GGA-PBEsol gives Mg$_{3}$Se$_{5}$TeZn$_{3}$ [P3m1, no. 156] a Debye temperature from elastic wave velocities of 238.1 K. GGA-PBEsol gives CdMg$_{2}$S$_{4}$Zn [R3m, no. 160] a Debye temperature from elastic wave velocities of 415.4 K.